Calculated properties

Compound & Space group & Case & Functional & Remark & Result \\
\hline
Ti2N & No. 136 & helium trapped by the nitrogen vacancy, He next to 4 Ti & r2SCAN & - & Bader charge on He -0.20 e; helium atomic volume V from Bader partitioning 4.6 Å3 \\
amorphous oxide of In and Zn in the atomic ratio 2:1 & - & Zn atom (bonded to 4 O; 3.65 Å from the defect) at an O vacancy holding one H (charge +1; as H on metal; the missing O was bonded to 3 In; nearest metals In at 1.7 Å, In at 2.0 Å, In at 3.3 Å, Zn at 3.5 Å and In at 3.6 Å) & HSE06 on r2SCAN geometries & such values missed their lab check; a learned potential made the glass; includes a lasting rearrangement of the glass & C_Q(⁶⁷Zn) 22.0 MHz \\
Ta substituting for Ti at the (131) twin boundary in C54 TiSi2 & - & 1.37 solute atoms per nm², with a the shortest axis and c the longest & RPBE & not checked against measurements; the solute's site lies off the boundary plane & minimum E_seg with respect to an equivalent bulk TiSi2 site (negative if bound) 0.06 eV \\
Ru(chd)(CO)3 adsorbed on Ru(10-15) precovered with 5.9 NH per nm² & - & 1.69 nm² cell, chd: 1,3-cyclohexadiene & rev-vdW-DF2 & the layer rearranges into a higher form than its reference, and a lower one may exist; an adsorbed state may be short-lived; the search may have missed a lower arrangement of the layer & net atoms-in-molecules (AIM) charge of the adsorbate -1.27 e; adsorption-induced work function change 0.11 eV; maximum harmonic vibrational wavenumber of the adsorbate 3091 cm⁻¹ \\
amorphous phase of In-Ga-Zn-O with 10:1:1 cation stoichiometry & - & O atom (neighbours Ga at 1.87 Å (which has 4 O), Ga at 1.88 Å (4 O), In at 2.07 Å (4 O)), defect-free, quenched sample 6, 1 eV broadening, energy scale calibrated to ZnO's measured peak & r2SCAN with a full core hole & not checked against measurements; a learned potential made the glass & O K-edge XANES peak height (absolute cross section, peak 1 of 3) 1.05 Mb; peak absorption cross section at the oxygen K edge (2nd peak out of 3) 0.90 Mb; photoabsorption cross-section σ at the 3rd of 3 O K-edge peaks 0.38 Mb \\
bare rutile TiO2(110) & - & ordered monolayer of the sulfonic acid C10H5F17O3S (R-SO3H → RSO3* + H*, R = 1H,1H,2H,2H-perfluorodecyl, H* on a surface anion) & optB88-vdW on rev-vdW-DF2 geometries & this kind of calculation missed its lab check; sensitive to the slab's thickness & packing density with the lowest energy per molecule among 2.09, 2.61 and 3.49 2.09 molecules/nm² \\
rearranged form of amorphous Si3N4 with NH2 and NH, then modified (added HCl: 6.9 per nm²) & - & recoil ejection of SiCl2 from the surface, kick along the outward normal to the group SiCl2 as a whole, which has 2 Si-N bonds to the surface and whose Si lies 4.09 Å below the highest atom, 1.16 nm² cell at 0 K & r2SCAN molecular dynamics & not checked against measurements; a learned potential made the glass & est. post-escape outward K.E. of SiCl (recoil energy 28.07 eV) 0.66 eV; est. post-escape outward K.E. of SiCl2 (recoil energy 29.05 eV) 4.69 eV \\
Cu & No. 225 & ordered alloy with La substituting for 1 of 16 Cu atoms, neutral Cu15La cell of symmetry Im-3m, in tension along [110], other stresses relaxed & r2SCAN & - & lateral strain ε_lat parallel to [001] at 1% axial extension -1.0 %; lateral strain ε_lat parallel to [001] at 2.5% axial extension -2.6 %; lateral strain ε_lat parallel to [001] at 3.8% axial extension -3.9 %; lateral strain ε_lat parallel to [001] at 4.4% axial extension -4.6 %; lateral strain ε_lat parallel to [001] at 5% axial extension -5.3 %; lateral strain ε_lat parallel to [001] at 5.6% axial extension -6.0 % \\
amorphous phase of In-Ga-Zn-O with 4:1:1 cation stoichiometry & - & In atom (with a share of the trapped electrons; neighbours O at 2.13, 2.17, 2.22, 2.32 and 2.41 Å; nearest metal In at 2.89 Å; 2.69 Å from the defect) at interstitial H (charge -1; as a hydroxyl; nearest metals In at 2.6 Å, In at 2.7 Å, In at 2.7 Å, In at 2.7 Å and In at 2.7 Å) & HSE06 ΔSCF on r2SCAN geometries & not checked against measurements; a learned potential made the glass; the structure isn't a minimum in HSE06; it may ionize in a larger cell; metals trap two of the electrons, and in HSE06 such forms are almost never as stable as charge +1; without the cell's charged background, about 0.2 eV higher per unit of positive charge & core-electron binding energy shift ΔCEBE of In 3d from the In mean in the defect-free film -0.19 eV \\
amorphous Ru37Ta37N26 with one Ru atom replaced by Re & - & mean over sites & r2SCAN & a learned potential made the glass & Bader charge of Re -0.35 e; volume assigned to rhenium by Bader partitioning of the charge density 17.5 Å3; μ(Re) 0 Bohr magnetons; distance from Re to its nearest neighbor 2.27 Å \\
Si dangling bond (backed by three C) with B in place of the Si near the interface of SiO2 on the polar faces of 4H-SiC (model 3) & - & 0.7 Å into the 4H-SiC from interface 1, the Si face, (0001), of 4H-SiC against SiO2 & HISS & one site in one model; the same calculation in HSE06 missed its lab check & thermodynamic transition level ε(0/-1) relative to the 4H-SiC valence band maximum 3.60 eV \\
monoclinic HfO2 & No. 14 & titanium–fluorine defect pair (Ti_Hf–F_i), charge -2, spin 1/2, about C1 symmetry, nucleus: Ti with 7 O at 1.97 to 2.39 Å, part of the defect and with the most spin & HSE06 & transition-metal guests' couplings missed their lab check; the orbital term is left out, and may be large & A_dip(⁴⁷Ti) (A∥ = A_iso + 2A_dip) 16.4 MHz \\
a rearranged form of bare monoclinic ZrO2(001), after replacing 11.2 O per nm² by 2 F each & - & 1.07 nm² cell & HSE06//r2SCAN+rVV10 & a rebuilt layer, which a real surface needn't reach & valence band maximum of the slab's upper half relative to vacuum -8.80 eV; conduction band minimum of the slab's upper half relative to vacuum -3.10 eV \\
the reaction RuCp2* → Ru(cyclo[CCHCHCHCH])(Cp)* + H* on Al-terminated RuAl(100) precovered with 22.3 Ru per nm² & - & 1.61 nm² cell & rev-vdW-DF2 & the program warned about an electronic state; the search may have missed a lower arrangement of the layer & imaginary frequency of the transition state (magnitude, rigid slab) 993 cm⁻¹ \\
CaF2 & Fm-3m & O on F's site next to O on F's site, charge 0, D2h symmetry, local vibrational mode: the 3rd highest of 3 & RPBE at r2SCAN's lattice & may lie within the host's longitudinal optical band & harmonic vibrational frequency 446 cm⁻¹ \\
amorphous SrTiO3 with one added Rh atom & - & charge +1, mean over cells' lowest sites & r2SCAN & a learned potential made the glass & Bader charge of Rh 0.50 e; total spin moment M_tot 0.0 Bohr magnetons \\
amorphous In-Ga-Zn oxide (In:Ga:Zn = 5:1:6) & - & O atom (bonded to 1 In and 3 Zn; 2.25 Å from the defect) at an O vacancy holding one H (charge -1; as H on metal; the missing O was bonded to 4 In; nearest metals In at 1.5 Å, In at 2.1 Å, In at 2.2 Å, In at 2.5 Å and Zn at 3.7 Å) & r2SCAN & such values missed their lab check; a learned potential made the glass; it may ionize in a larger cell; metals trap two of the electrons, and in HSE06 such forms are almost never as stable as charge +1 & nuclear quadrupole coupling constant C_Q of ¹⁷O -2.13 MHz; quadrupolar asymmetry parameter ηQ 0.54 \\
gaseous ZnMe(SiMe3) & - & name: methyl(trimethylsilyl)zinc & binary-encounter-Bethe (BEB) theory on G0W0 levels//ωB97X-D3(BJ) & not checked against measurements & total cross section for ionization by electron impact at 10 eV 0.366 Å²; total cross section for ionization by electron impact at 12 eV 1.22 Å²; total cross section for ionization by electron impact at 15 eV 3.41 Å²; total cross section for ionization by electron impact at 20 eV 8.09 Å²; total cross section for ionization by electron impact at 30 eV 14.4 Å²; total cross section for ionization by electron impact at 50 eV 19.2 Å² \\
Mg-Zr co-doped wurtzite GaN with 16.7% Mg and 16.7% Zr on the cation sites & - & (0001) film at +2% biaxial strain, one quasi-random Ga32Mg8Zr8N48 cell, uniform polarization reversal through the layered hexagonal structure & HSE06 on r2SCAN+rVV10 geometries & - & calculated band gap (at the transition state) 2.38 eV \\
InGaZnO4 & No. 10 & substitutional tungsten impurity at the gallium site (WGa), Ga and Zn ordered in rows, charge +2, spin 1/2, about Cs symmetry, nucleus: O with 1 W at 1.86 Å and 2 Zn at 2.06 Å, 1.86 Å from the atom with the most spin & HSE06 & sensitive to the k-mesh & principal component of A(¹⁷O) with the smallest absolute value 9.15 MHz; ¹⁷O A-tensor eigenvalue of intermediate magnitude 9.92 MHz; ¹⁷O A-tensor eigenvalue of largest magnitude -27.6 MHz; core correction A1c to the ¹⁷O Fermi-contact hyperfine coupling 7.07 MHz \\
aqueous-phase reaction of the OH⁻ anion with the cyclic silicon nitride cluster SiF2NH(SiH2NH) that breaks the Si–N bond of SiF2-NH & - & 3 further explicit waters, etchant at 1 mol/L, associative path & ωB97M-V/C-PCM//B3LYP-D4 & this method missed its lab check; ωB97M-V's Si-N barriers are far below those from measured etch rates & Gibbs free energy barrier at 25 °C (largest rise from the reactants or any preceding minimum) 37.9 kJ mol⁻¹; log10 of the pseudo-first-order Eyring rate constant per bond in s⁻¹ at 25 °C and 1 mol/L etchant 6.2 \\
Si substituting for Ir at the Σ3 (111)[1-10] symmetric tilt grain boundary in IrAl with the CsCl structure & - & one solute atom per 0.62 nm² & r2SCAN & not checked against measurements; the fracture surfaces are metastable; the host has moments that may be an artifact & Rice-Wang change in cleavage work per impurity atom (negative when embrittling), impurity left in place on cleavage -1.48 eV; ΔW_sep per unit area, no solute redistribution after cleavage -0.38 J/m² \\
wurtzite GaN & No. 186 & iron–sulfur defect pair (FeGa–SN), charge +1, spin 5/2, about C3v symmetry, nucleus: N with 1 Fe at 1.93 Å and 3 Ga at 1.94 to 1.96 Å, 1.93 Å from the atom with the most spin, mean of 3 alike & DD-PBE0 on HSE06 geometries & - & isotropic hyperfine parameter A_iso of ¹⁴N 3.84 MHz; ¹⁴N anisotropic hyperfine constant b (A∥ = a + 2b) 0.90 MHz; ¹⁴N NQCC -1.04 MHz; ∫(ρ↑ − ρ↓) dV over the atom's Voronoi cell 0.192 electrons \\
4H-SiC & - & substitutional iridium impurity at the silicon site (IrSi), 4H polytype, charge +1, on the Si site with 4 C at 1.88 to 1.89 Å, atom: Si with 4 C at 1.87 to 1.90 Å, 3.1 Å from the defect & PBEsol ΔSCF on r2SCAN geometries & such values missed their lab check; the frozen core may make Si's shifts 10 to 20% too large & Si 2p core-level shift relative to the same site in the perfect crystal 0.32 eV; Si 2p XPS chemical shift vs. the mean of all silicon sites in the defect-free crystal 0.29 eV \\
hexagonal 2H-MoTe2 (P63/mmc) with Te sites 2.08% occupied by Br (5.4×10²⁰ dopants/cm³) & - & bulk layered crystal, periodic array of neutral dopants, at the undoped r2SCAN+rVV10 lattice, a competing form, site symmetry 3m & r2SCAN+rVV10 & not checked against measurements & energy relative to the preferred form with site symmetry m 0.04 eV; average bond length around Br 2.628 Å; deviation of the bromine position from the ideal site 0.13 Å \\
ordered Hf0.5Zr0.5O2 & No. 7 & silicon–tungsten defect pair (SiHf–WHf), polar orthorhombic phase, Hf and Zr in alternate (001) planes, charge 0, spin 1, about C1 symmetry, nucleus: Zr with 7 O at 2.06 to 2.26 Å, 3.35 Å from the atom with the most spin & DD-PBE0 on HSE06 geometries & not checked against measurements & CQ(⁹¹Zr) -18.9 MHz \\
gaseous MoOF2 & - & name: difluorooxomolybdenum & binary-encounter-Bethe (BEB) theory on Hartree-Fock orbitals with an ωB97M-V threshold & not checked against measurements & total cross section for ionization by electron impact at 12 eV 0.0724 Å² \\
a single In adatom on W(100) & - & - & r2SCAN+rVV10 & the program warned about an electronic state; the slab's magnetism may be an artefact & closest W separation at the diffusion saddle point (lowest-barrier hop) 2.78 Å; perpendicular height at the transition state for the most favourable hop, referenced to the clean surface's highest atom 2.10 Å; Bader charge at the transition state for the most favourable hop 0.02 e; adatom spin moment magnitude (Hirshfeld) at the lowest-barrier hopping saddle point 0.01 Bohr magnetons \\
decomposition of surface-bound CH3OH to surface-bound CH2OH and H on Rh(211) with 9.4 coadsorbed CO per nm² & - & 1.07 nm² cell & harmonic transition-state theory on rev-vdW-DF2 & this method missed its lab check on clean surfaces' barriers; the barrier may be far too high, as the path may not begin at the reactant's lowest pose & 200 °C forward rate constant, log10(k/s⁻¹) 4.7; 300 °C forward rate constant, log10(k/s⁻¹) 6.2; 400 °C forward rate constant, log10(k/s⁻¹) 7.2; log₁₀(k_−1/s⁻¹), reverse step, per site with θ = 1 for each reacting adsorbate, T = 300 °C 11.7 \\
MgZnO2 (Pmc21) with Sb on 6.25% of the Mg sites (1.3×10²¹ cm⁻³) & - & ordered alloy, periodic array of neutral dopants, at the undoped r2SCAN lattice, site symmetry m, no spin-orbit coupling & HSE06 on r2SCAN geometries & not checked against measurements; another form is close in energy, and other methods may prefer it; the Fermi level is uncertain & Fermi level position above the CBM 0.731 eV \\
a single Na adatom on bare Ge(100), with buckled dimers (p(2×2)) & - & - & rev-vdW-DF2 & the same calculation in r2SCAN+rVV10 missed its lab check on barriers; it lies within the top layers, so is no ordinary adatom & hopping barrier along the easiest diffusion direction 0.042 eV; hopping barrier in the direction with the second-lowest diffusion barrier 0.234 eV \\
initially clean rutile SnO2(110) with 7.0 O atoms per nm² each replaced by 2 Br atoms & - & 1.29 nm² cell & r2SCAN+rVV10 & a rebuilt layer, which a real surface needn't reach; from a provisional projection; sensitive to the slab's thickness & initial-state average ICOHP of the back bonds to O left unbroken, for surface Sn that gains 1 added Br neighbors -4.67 eV; ICOHP_avg,after of retained Sn–O back bonds for surface Sn coordinated by 1 added Br -5.07 eV \\